| formula | symmetry | experiment | theory | remark | computed E_gap [eV] |
|---|---|---|---|---|---|
| Ag8SrBa3Si4S16 | P222 | - | DD-RSH-CAM with spin-orbit coupling | - | 2.43 |
| AlBe2HgCuTe5 | C222 | - | HSE06 hybrid DFT | - | 1.89 |
| MgCN2 | R-3m | - | r2SCAN+rVV10 | - | 4.22 |
| Ta3AgBa4O12 | R-3 | - | HSE06 hybrid DFT | - | 3.54 |
| AlPrO3 | I4/mcm | - | HSE06 hybrid DFT | 4f levels left out | 4.64 |
| Si6O25P5 | P1 | - | r2SCAN meta-GGA | - | 0.16 |
| CdSrLi2As2 | P-3m1 | - | G0W0 with spin-orbit coupling | - | 1.11 |
| BaLiTeF | P4/nmm | - | r2SCAN+rVV10 | - | 3.04 |
| Zn6Sr5NaO12 | P21 | - | r2SCAN meta-GGA | - | 0.00 |
| Ge7Se3 | Amm2 | - | r2SCAN+rVV10 | - | 0.00 |
| MnLiO4 | Cmcm | - | HSE06 hybrid DFT | - | 2.59 |
| W7Ba9O27 | R-3m | - | r2SCAN meta-GGA | - | 0.00 |
| Ga12SbAs2P9 | P31m | - | r2SCAN+rVV10 | - | 1.35 |
| GaMg6AgSe8 | Cm | - | HSE06 hybrid DFT | - | 1.91 |
| alpha-B2O3 | - | band gap 9.0 eV (α, hexagonal) | PBE0 | - | 9.18 |
| HfMgI3Cl3 | R3 | - | G0W0 with spin-orbit coupling | - | 3.84 |
| AlIn31MgCa15O64 | R3m | - | HSE06 hybrid DFT | - | 3.46 |
| P2O3 | P21/c | - | HSE06 hybrid DFT | - | 5.05 |
| BiAsTe3 | P21/m | - | HSE06 hybrid DFT | - | 0.87 |
| V4TiMgO9 | P-3 | - | HSE06 hybrid DFT | - | 1.92 |
| Zn8B12O25 | Cm | - | HSE06 hybrid DFT | - | 3.45 |
| Sc2Te | Pnma | - | r2SCAN meta-GGA | - | 0.00 |
| Sn2Co | I4/mcm | - | r2SCAN meta-GGA | - | 0.00 |
| Hg2SeS | P-4m2 | - | HSE06 hybrid DFT | - | 0.00 |